{"compound": "KBa2BiO", "space_group": "P4/mmm", "method": "HSE06", "computed Eg (direct) [eV]": 0.729}